Computed values

We ran PBEsol on orthorhombic Al₈WTa₃Ti₃Hf₆ [Cmm2] and found that its net magnetic moment is 0.00 μB per atom.
We ran r2SCAN on cubic Ni₄SrP₁₂ [Im3̄] and found that its net magnetic moment is 0.00 μB per atom.
When tetragonal AlLiGe₂As₄ [I4̄] is calculated with r²SCAN+rVV10, the net magnetic moment is 0.00 μB per atom.
We ran r2SCAN on triclinic Ni₇CoSi₈ [P1̄] and found that its net magnetic moment is 0.00 μB per atom.